NaLiMn(CO3)(PO4) (P21) by r2SCAN+U -> site moments (Mn) 3.36 μB
KNaRhO3 (C2/m) by DFT (r2SCAN) -> site moments (Rh) 0.49 μB
SrAg2NiF6 (P2_1/c, no. 14) by r2SCAN+U -> site moments (Ni) 1.75 μB
Fe2Pd (Fd-3m, no. 227) by DFT (r2SCAN) -> site moments (Fe) 2.91 μB, site moments (Pd) 0.35 μB
CaScBi (I4/mmm, no. 139) by r2SCAN+rVV10 -> site moments (Sc) 0.54 μB
Mn3NiIr12 (P4/mmm, no. 123) by DFT (r2SCAN) -> site moments (Ni) -0.95 μB
K3CePu2S6 (C2/m) by r2SCAN+rVV10 -> site moments (Ce) 1.01 μB, site moments (Pu) 4.74 μB
Ba3Sc2NpO9 (P-3m1, no. 164) by DFT (r2SCAN) -> site moments (Np) 1.00 μB
TiNiIn (P-62m, no. 189) by DFT (r2SCAN) -> site moments (Ti) 0.34 μB
Cs2SrCrI6 (C2/m, no. 12) by r2SCAN+U+rVV10 -> site moments (Cr) 3.76 μB
Eu2PtN2 (I4/mmm) by DFT (r2SCAN) -> site moments (Eu) 6.28 μB, site moments (Pt) -0.29 μB, site moments (N) -0.36 μB
Co14Al (P42/mnm) by DFT (r2SCAN) -> site moments (Al) -0.09 μB
CrNi5Pd2 (I4/mmm, no. 139) by DFT (r2SCAN) -> site moments (Cr) 2.42 μB, site moments (Pd) 0.16 μB
Sc4AuC2Bi (P-6m2) by DFT (r2SCAN) -> site moments (Au) 0.04 μB
PaCm4O10 (I4/mmm, no. 139) by DFT (r2SCAN) -> site moments (Pa) 0.04 μB
FeRh5Al4 (P4/mmm) by DFT (r2SCAN) -> site moments (Fe) 3.42 μB
spinel MnFe2O4 (Fd-3m, no. 227) by r2SCAN+U -> site moments (Mn) -3.93 μB, site moments (Fe) 3.99 μB, site moments (O) 0.26 μB [measured: ordered moment = 4.6 μB (spinel, powder, for Mn, 4.2 K, mean over tetrahedral A site, about 81% Mn, rest Fe, neutron diffraction), ordered moment = 3.78 μB (spinel, for Fe, 300 K, octahedral B site, neutron diffraction)]
La2Co5Ga4 (Fmmm, no. 69) by DFT (r2SCAN) -> site moments (La) -0.08 μB
TiTaFe4 (F-43m, no. 216) by DFT (r2SCAN) -> site moments (Ti) -0.85 μB, site moments (Ta) -0.59 μB, site moments (Fe) 2.39 μB
V5MnFe6 (Cmmm, no. 65) by DFT (r2SCAN) -> site moments (Mn) 3.17 μB
Co5Ni (P-62m, no. 189) by DFT (r2SCAN) -> site moments (Ni) 0.75 μB
Co3PaO6 (P-1, no. 2) by r2SCAN+U -> site moments (Pa) 0.06 μB
Ca6Zn2O (P2_1/c, no. 14) by DFT (r2SCAN) -> site moments (Zn) 0.07 μB
LiAgMnI4 (I-4) by r2SCAN+U+rVV10 -> site moments (Mn) 4.53 μB
Sr2YPtO6 (P2_1/c, no. 14) by DFT (r2SCAN) -> site moments (Pt) 0.34 μB
Pd4PtAu3 (I4/mmm) by DFT (r2SCAN) -> site moments (Pd) 0.20 μB, site moments (Pt) 0.36 μB
BaPdGaAl (R3m, no. 160) by DFT (r2SCAN) -> site moments (Ba) 0.12 μB, site moments (Pd) 0.06 μB, site moments (Ga) 0.03 μB, site moments (Al) 0.05 μB
KCoMn2Br8 (P2/m) by r2SCAN+U+rVV10 -> site moments (Co) -2.66 μB, site moments (Mn) 4.36 μB
KMn2SnBr8 (P-3, no. 147) by r2SCAN+U+rVV10 -> site moments (Mn) 4.33 μB, site moments (Sn) -0.20 μB
Cs3AgMn2Br9 (P-3m1, no. 164) by r2SCAN+U+rVV10 -> site moments (Ag) -0.15 μB, site moments (Mn) 4.41 μB
CrFe2Ni5 (I4/mmm) by DFT (r2SCAN) -> site moments (Cr) -2.82 μB, site moments (Fe) 3.05 μB
NiPd5Cu2 (Pbam, no. 55) by DFT (r2SCAN) -> site moments (Ni) 1.17 μB